Rh5Zn [P4/mmm], +1.6% biaxial strain in the (001) plane | SevenNet-0 (machine-learned potential) | volume per atom 14.4 Å³ per atom
Heusler MgNi2In | DFT-HSE06 | volume per atom 14.4 Å³ per atom
Au2Pd2In [C2/m] | DFT-PBEsol | volume per atom 16.5 Å³ per atom
Ti4Ir [I4/m] | MACE-MPA-0 (machine-learned potential) | volume per atom 16.1 Å³ per atom
monoclinic MoO2I2 [No. 15] | r2SCAN+rVV10 | volume per atom 24.7 Å³ per atom
hexagonal IrB [No. 187] | DFT (LDA) | volume per atom 10.5 Å³ per atom
Sc2SbSe [R-3m] | DFT (LDA) | volume per atom 21.3 Å³ per atom
rhombohedral Zn2TiSnO6 [No. 146] | SevenNet-l3i5+D3(BJ) (machine-learned potential) | volume per atom 10.9 Å³ per atom